orthorhombic BaMn₃S₄ (Ama2)
functional: DFT-r2SCAN
ΔEf: -1.43 eV/atom

triclinic Cd₅Mn₂Fe₈Ga₆S₂₈ (P1)
functional: DFT-r2SCAN
modulus of elasticity in shear: 20 GPa
Young's modulus E: 51 GPa

VO (Pm-3m)
functional: DFT-r2SCAN
largest atom-resolved magnetic moment: 0.63 Bohr magnetons
magnetization: 0.05 T
spin polarization ratio at the Fermi energy (absolute value): 15 %
energy gain of the FM state over the most stable alternative spin configuration: -8 meV per magnetic atom

triclinic Ag₂Ge₂RuS₅ (P1)
functional: r2SCAN+rVV10
mean atomic volume: 19.9 Å³/atom

rhombohedral Zr₃TaS₈ (R3̄m)
functional: r2SCAN+rVV10
net magnetic moment μ: 0.00 μB/atom

tetragonal Mn₂TiO₆ (P4₂/mnm)
functional: DFT-r2SCAN
modulus of elasticity in shear: 122 GPa
Young's modulus E: 315 GPa

trigonal Mg₃Mn₂Ge₂Te₇ (P3m1)
functional: DFT-r2SCAN
net magnetic moment μ: 0.00 μB/atom

triclinic ZrN₂O₅ (P1̄)
functional: r2SCAN+rVV10
density: 3.13 g cm⁻³
signed distance to the hull of all other phases (positive above): 70 meV/atom
cohesive energy Ec: 5.22 eV/atom